Calculated properties

With a collision-limit estimate on CCSD(T)//PBE0-D3(BJ), we obtain for the gas-phase reaction InMe(NMe2)2 → In(NMe2)2 + Me (remark: not checked against measurements; the program warned about an electronic state) a log10 of the upper-bound first-order rate constant (s⁻¹) in the high-pressure limit at 200 °C of -11.2, a log10 of the upper-bound first-order rate constant (s⁻¹) in the high-pressure limit at 300 °C of -6.1 and a log10 of the upper-bound first-order rate constant (s⁻¹) in the high-pressure limit at 400 °C of -2.5.
Calculations on the gas-phase reaction [CaCl2]2 → 2 CaCl2 with a collision-limit estimate on ωB97M(2)//PBE0-D3(BJ) (remark: not checked against measurements) yield a log10 of the upper-bound first-order rate constant (s⁻¹) in the high-pressure limit at 200 °C of -6.5, a log10 of the upper-bound first-order rate constant (s⁻¹) in the high-pressure limit at 300 °C of -2.4 and a log10 of the upper-bound first-order rate constant (s⁻¹) in the high-pressure limit at 400 °C of 0.5.
With a collision-limit estimate on r2SCAN-D4//PBE0-D3(BJ), we obtain for the gas-phase reaction NCl2 → NCl + Cl (remark: not checked against measurements) a log10 of the upper-bound first-order rate constant (s⁻¹) in the high-pressure limit at 200 °C of -5.5, a log10 of the upper-bound first-order rate constant (s⁻¹) in the high-pressure limit at 300 °C of -1.8 and a log10 of the upper-bound first-order rate constant (s⁻¹) in the high-pressure limit at 400 °C of 0.9.
With a collision-limit estimate on CCSD(T)//PBE0-D3(BJ), we obtain for the gas-phase reaction ZnH → Zn + H (remark: not checked against measurements) a log10 of the upper-bound first-order rate constant (s⁻¹) in the high-pressure limit at 200 °C of 4.8, a log10 of the upper-bound first-order rate constant (s⁻¹) in the high-pressure limit at 300 °C of 6.5 and a log10 of the upper-bound first-order rate constant (s⁻¹) in the high-pressure limit at 400 °C of 7.7.
Calculations on the gas-phase reaction Sn(NMe2)2 → Sn(NMe2) + NMe2 with a collision-limit estimate on r2SCAN-D4//PBE0-D3(BJ) (remark: not checked against measurements) yield a log10 of the upper-bound first-order rate constant (s⁻¹) in the high-pressure limit at 200 °C of -5.9, a log10 of the upper-bound first-order rate constant (s⁻¹) in the high-pressure limit at 300 °C of -1.5 and a log10 of the upper-bound first-order rate constant (s⁻¹) in the high-pressure limit at 400 °C of 1.6.
With a collision-limit estimate on CCSD(T)//PBE0-D3(BJ), we obtain for the gas-phase reaction ZrF(NMe2)3 → ZrF(NMe2)2 + NMe2 (remark: not checked against measurements) a log10 of the upper-bound first-order rate constant (s⁻¹) in the high-pressure limit at 200 °C of -21.4, a log10 of the upper-bound first-order rate constant (s⁻¹) in the high-pressure limit at 300 °C of -14.2 and a log10 of the upper-bound first-order rate constant (s⁻¹) in the high-pressure limit at 400 °C of -9.2.
With a collision-limit estimate on r2SCAN-D4//PBE0-D3(BJ), we obtain for the gas-phase reaction Sn(Me-amd)2 → Sn(Me-amd) + Me-amd (Me-amd: N,N'-dimethylacetamidinato) (remark: not checked against measurements) a log10 of the upper-bound first-order rate constant (s⁻¹) in the high-pressure limit at 200 °C of -11.2, a log10 of the upper-bound first-order rate constant (s⁻¹) in the high-pressure limit at 300 °C of -5.8 and a log10 of the upper-bound first-order rate constant (s⁻¹) in the high-pressure limit at 400 °C of -1.9.
Calculations on the gas-phase reaction TiCp2(OMe)2 → TiCp2(OMe) + OMe with a collision-limit estimate on r2SCAN-D4//PBE0-D3(BJ) (remark: not checked against measurements) yield a log10 of the upper-bound first-order rate constant (s⁻¹) in the high-pressure limit at 200 °C of -11.6, a log10 of the upper-bound first-order rate constant (s⁻¹) in the high-pressure limit at 300 °C of -6.2 and a log10 of the upper-bound first-order rate constant (s⁻¹) in the high-pressure limit at 400 °C of -2.4.
Calculations on the gas-phase reaction Ga(vinyl)Cl2 → GaCl2 + vinyl with a collision-limit estimate on ωB97M(2)//PBE0-D3(BJ) (remark: not checked against measurements) yield a log10 of the upper-bound first-order rate constant (s⁻¹) in the high-pressure limit at 200 °C of -20.0, a log10 of the upper-bound first-order rate constant (s⁻¹) in the high-pressure limit at 300 °C of -13.2 and a log10 of the upper-bound first-order rate constant (s⁻¹) in the high-pressure limit at 400 °C of -8.4.
Calculations on the gas-phase reaction GaCl2(NEtMe) → GaCl(NEtMe) + Cl with a collision-limit estimate on ωB97M-V//PBE0-D3(BJ) (remark: not checked against measurements) yield a log10 of the upper-bound first-order rate constant (s⁻¹) in the high-pressure limit at 200 °C of -29.9, a log10 of the upper-bound first-order rate constant (s⁻¹) in the high-pressure limit at 300 °C of -21.7 and a log10 of the upper-bound first-order rate constant (s⁻¹) in the high-pressure limit at 400 °C of -16.0.
Calculations on the gas-phase reaction Hf(NHtBu)(OMe)3 → Hf(OMe)3 + NHtBu with a collision-limit estimate on r2SCAN-D4//PBE0-D3(BJ) (remark: not checked against measurements) yield a log10 of the upper-bound first-order rate constant (s⁻¹) in the high-pressure limit at 200 °C of -20.8, a log10 of the upper-bound first-order rate constant (s⁻¹) in the high-pressure limit at 300 °C of -13.3 and a log10 of the upper-bound first-order rate constant (s⁻¹) in the high-pressure limit at 400 °C of -8.1.
Calculations on the gas-phase reaction GeMe3(SiMe3) → GeMe3 + SiMe3 with a collision-limit estimate on r2SCAN-D4//PBE0-D3(BJ) (remark: not checked against measurements) yield a log10 of the upper-bound first-order rate constant (s⁻¹) in the high-pressure limit at 200 °C of -12.8, a log10 of the upper-bound first-order rate constant (s⁻¹) in the high-pressure limit at 300 °C of -7.2 and a log10 of the upper-bound first-order rate constant (s⁻¹) in the high-pressure limit at 400 °C of -3.3.
With a collision-limit estimate on ωB97M(2)//PBE0-D3(BJ), we obtain for the gas-phase reaction GeBr2 → GeBr + Br (remark: not checked against measurements) a log10 of the upper-bound first-order rate constant (s⁻¹) in the high-pressure limit at 200 °C of -21.0, a log10 of the upper-bound first-order rate constant (s⁻¹) in the high-pressure limit at 300 °C of -14.6 and a log10 of the upper-bound first-order rate constant (s⁻¹) in the high-pressure limit at 400 °C of -10.1.
With a collision-limit estimate on CCSD(T)//PBE0-D3(BJ), we obtain for the gas-phase reaction InBr3(NH3) → InBr3 + NH3 (remark: not checked against measurements) a log10 of the upper-bound first-order rate constant (s⁻¹) in the high-pressure limit at 200 °C of 4.7, a log10 of the upper-bound first-order rate constant (s⁻¹) in the high-pressure limit at 300 °C of 6.9 and a log10 of the upper-bound first-order rate constant (s⁻¹) in the high-pressure limit at 400 °C of 8.4.
With a collision-limit estimate on PBE0-D3(BJ), we obtain for the gas-phase reaction SnHBr3 → SnHBr2 + Br (remark: not checked against measurements) a log10 of the upper-bound first-order rate constant (s⁻¹) in the high-pressure limit at 200 °C of -16.0, a log10 of the upper-bound first-order rate constant (s⁻¹) in the high-pressure limit at 300 °C of -10.2 and a log10 of the upper-bound first-order rate constant (s⁻¹) in the high-pressure limit at 400 °C of -6.1.
With a collision-limit estimate on ωB97M(2)//PBE0-D3(BJ), we obtain for the gas-phase reaction SiMe3(OSiH3) → SiMe2(OSiH3) + Me (remark: not checked against measurements) a log10 of the upper-bound first-order rate constant (s⁻¹) in the high-pressure limit at 200 °C of -25.2, a log10 of the upper-bound first-order rate constant (s⁻¹) in the high-pressure limit at 300 °C of -17.5 and a log10 of the upper-bound first-order rate constant (s⁻¹) in the high-pressure limit at 400 °C of -12.1.